Computed values

fluorite-type CoSi2, Si-site Rh, substituted fraction x = 1/16 by PBEsol -> electronic DOS in a window of about ±0.4 eV centered on the Fermi energy 0.360 states/eV per atom
Y3N2 in No. 166 by HSE12s -> electronic DOS in a window of about ±0.4 eV centered on the Fermi energy 0.517 states/eV per atom